Q: What does PET-OMAD-S (machine-learned potential) give for B4LaLuRh5 [Fmm2]?
A: The volume per atom is 13.5 Å^3/atom.